PBEsol gives Mg dopant at the fcc-Cu Σ27[1-10](115) STGB (area per solute atom of 1.00 nm²) (remark: only its sign in r2SCAN was checked against measurements) a Rice-Wang change in the work of separation per solute atom (negative if embrittling) (solute at its most stable site on either fracture surface) of -0.36 eV.